orthorhombic Sc3TaO7 (scandium tantalum oxide) [#20] by GGA-PBEsol => lowest Γ-point phonon frequency excluding acoustic modes (imaginary reported as negative) -63.90 1/cm